Simulation summary

With r2SCAN on HSE06 geometries, we obtain for Au on Si's site next to interstitial vanadium (V, which isn't a vacancy) in diamond cubic Si [Fd-3m] (charge -1, spin 3/2, about C3v symmetry, nucleus: Si with 4 Si at 2.32 to 2.43 Å and 1 V at 2.49 Å, 2.49 Å from the atom with the most spin, mean of 3 alike) (remark: sensitive to the k-mesh; the isotropic part lacks core polarization) an isotropic ²⁹Si hyperfine coupling a of 17.0 MHz and an axial ²⁹Si hyperfine coupling b (A∥ = a + 2b) of 0.71 MHz.

Calculations on a defect pair of a sulfur substitutional on carbon and a silicon vacancy in 4H-silicon carbide (4H polytype, charge +1, spin 3/2, on the hexagonal site of Si and the quasi-cubic site of C, about Cs symmetry, nucleus: Si with 4 C at 1.84 to 1.89 Å, 1.84 Å from the atom with the most spin, mean of 4 alike) with r2SCAN on HSE06 geometries (remark: a state with opposed spins is lower; the ground state is unsure; the isotropic part lacks core polarization) yield an isotropic ²⁹Si hyperfine coupling a of 10.9 MHz and an axial ²⁹Si hyperfine coupling b (A∥ = a + 2b) of 0.18 MHz.